DFT results

Within PBEsol, ZrMoSi4 (#22) is found to have a density of 5.640 g/cm^3, a ⟨d_NN⟩ of 2.555 Å, an a-axis lattice constant of 4.817 Å, a b-axis lattice constant of 8.441 Å, a cell parameter along the c axis of 8.676 Å and an average Zr-site bond length (14 nearest neighbors) of 2.876 Å.
In2GaAl3N6 (#8) (+4.5% [100]/[010] shear strain) was studied in LAK, where its theoretical E_g equals 2.39 eV.
Within PBE, Hf5NbN6 (#12) (+1.5% (001) biaxial strain, out-of-plane dimension fixed) is found to have an average DOS within approximately ±0.4 eV of the Fermi level of 0.310 states/eV per atom, a strain-induced change in total energy of 9.697 meV atom⁻¹ and a mean biaxial stress (tension positive) of 8.850 GPa.
InGa2Al3P6 (#6) was studied in PET-OMat-S+D3(BJ) (machine-learned potential) (remark: without LO-TO splitting), where its top zone-centre optical mode equals 457 cm-1.
Within PBEsol, GeGa2Te4 (#119) is found to have an atomic volume of 26.5 Å³/atom.
Within r2SCAN, CdCrS2 (#160) (remark: doubtful: it includes the strain energy of another functional's geometry) is found to have an E_f of -0.69 eV atom⁻¹.
Within MACE-MPA-0 (machine-learned potential), InGaSe3 (#155) (cell parameters taken from InGaS3) is found to have an arithmetic mean of the Voigt and Reuss shear moduli of 13.56 GPa, a Young's modulus (Voigt–Reuss–Hill average) of 39.33 GPa, an elastic modulus C11 of 169.8 GPa, an elastic modulus C12 of 133.1 GPa, an elastic modulus C13 of 107.5 GPa and an elastic modulus C33 of 166.0 GPa.
Ca2Sb (#139) was studied in r2SCAN, where its elastic modulus C44 equals 27.80 GPa, its Hill-averaged Poisson ratio equals 0.191, its polycrystalline longitudinal sound velocity equals 4.660 km/s, its isotropic aggregate V_S equals 2.881 km/s and its Debye temperature Θ_D from the average sound velocity equals 299.2 K.